Calculations on cadmium germanium phosphide chalcopyrite(102) surface with r²SCAN+rVV10 yield a surface energy of 0.9 J/m2. With r2SCAN, we obtain for tetragonal TiMo7(113) surface [P4/mmm] a work function of 4.2 eV.